Computed values

- Q³ α-cristobalite SiO₂(101) surface (4.9 SiOH nm⁻²), band of the Zr-O stretch of OH bonded to Zr (mixed with the bend of OH bonded to Zr; 2 modes per cell) at the reacting site before the step Zr-O-H* + HfCl4 → Zr-O-HfCl3* + HCl (earlier: ZrCl4 binds at O-H and loses Cl as HCl, then H2O replaces the grafted group's Cl with OH, releasing HCl (three times)), 1.6 nm² supercell: r2SCAN+rVV10 (remark: such values missed their lab check in r2SCAN+rVV10; less sure, as it couples to atoms that were held) harmonic wavenumber (intensity-weighted mean) 548 cm-1, harmonic wavenumber with D in place of H 521 cm-1
- AlSb, Se_Sb defect, each chemical potential set to the energy per atom of the pure element: rev-vdW-DF2 with HSE06 band edges (remark: not checked against measurements) formation energy with Fermi level in mid gap -0.49 eV, most stable charge with Fermi level in mid gap 1 e
- monoclinic ZrO2(010) between TiN(001) electrodes with 5.5 more O per nm², Ti atom (bonded to 3 O at 1.91 to 2.14 Å and 4 N at 2.07 to 2.58 Å; bonded to the added O; 0.4 Å outside the electrode's outer plane) at O on N's site (in the electrode's outer plane) in a stack: r²SCAN (remark: one small model of the interface) Bader charge of Ti (ground state) 2.13 e
- baddeleyite-type HfO₂, nearest-neighbor Al_Hf–W_Hf pair, charge +1, atom: W with 7 O at 1.88 to 2.28 Å, part of the defect: r2SCAN ΔSCF (remark: such values missed their lab check, which had only other elements) core-level W 4f binding-energy shift (relative to W on Hf's site at charge +2) -0.44 eV, initial-state part of the W 4f shift (relative to W on Hf's site at charge +2) -0.48 eV, final-state (screening) part of the W 4f shift (relative to W on Hf's site at charge +2) 0.04 eV
- amorphous In-Ga-Zn oxide (In:Ga:Zn = 1:4:1), Ga atom (neighbours O at 1.87, 1.90 and 1.90 Å; nearest metal Ga at 3.03 Å; 1.72 Å from the defect) with the most spin in its sphere at an O vacancy with one H 2.3 Å away (charge 0; as H on metal; the missing O was bonded to 1 In and 2 Ga; the metals nearest to the vacant site are Ga at 1.7 Å, Ga at 2.0 Å, In at 2.2 Å, Zn at 3.1 Å and Ga at 3.2 Å): r²SCAN (remark: a learned potential made the glass; this form is never the stable one in HSE06) net s spin on the atom (in its PAW sphere) 0.154 electrons, net p spin on the atom (in its PAW sphere) 0.121 electrons, net d spin on the atom (in its PAW sphere) 0.005 electrons
- amorphous ternary oxide containing gallium and zinc in a mole ratio of 1 to 2, O atom (bonded to 1 Ga and 2 Zn; to 1 Ga and 3 Zn without the defect; 3.84 Å from the defect) at interstitial H (charge +1; as a hydroxyl; nearest metals Ga at 2.4 Å, Zn at 2.5 Å, Zn at 2.5 Å, Zn at 2.7 Å and Zn at 2.7 Å): LAK on r2SCAN geometries (remark: such values missed their lab check; a learned potential made the glass; includes a lasting rearrangement of the glass) quadrupole coupling C_Q of ¹⁷O 3.20 MHz
- gaseous SnH3(NiPr2), name: (diisopropylamido)trihydridotin: G0W0@ωB97X-D3(BJ)//ωB97X-D3(BJ) (remark: not checked against measurements) binding energy of occupied level 8 (counted from the highest, with levels of like energy grouped) 13.1 eV, binding energy of occupied level 9 (counted from the highest, with levels of like energy grouped) 13.7 eV, binding energy of occupied level 10 (counted from the highest, with levels of like energy grouped) 14.0 eV, binding energy of occupied level 11 (counted from the highest, with levels of like energy grouped) 14.3 eV, binding energy of occupied level 12 (counted from the highest, with levels of like energy grouped) 14.9 eV, binding energy of occupied level 13 (counted from the highest, with levels of like energy grouped) 15.7 eV
- Ta₂Si (I4/mcm), freestanding 0.78 nm thick membrane with (101) surface orientation, made, 12-atomic-layer slab, both surfaces Ta-terminated, unrelaxed spacing of 0.34 Å to the subsurface Si layer, T = 300 K, transport along [11̄1̄]: RPBE on rescaled r2SCAN geometries (remark: not checked against measurements) ballistic conductance per width 4.25 G₀/nm, ballistic conductance per cross-sectional area 0.417 ×10¹⁵ S/m², ratio to the bulk's ballistic conductance per area 0.941, ratio to the bulk's conductivity (at the same constant relaxation time) 0.489